First-principles data

formula, space group, case, method, result, measured
CuSbS2, C2/c, "(110) surface, 4.9 Å film", DFT (PBEsol), conduction band minimum below the vacuum level 4.32 eV, CuSbS2 (Pnma): electron affinity 3.43 eV (XPS)
Sc₅TeSe₅, P1̄, "neutral vacant selenium site (Va_Se) (site 2 of 3), 33-atom supercell, referenced to the pure elements", DFT (PBEsol), formation energy 3.89 eV, -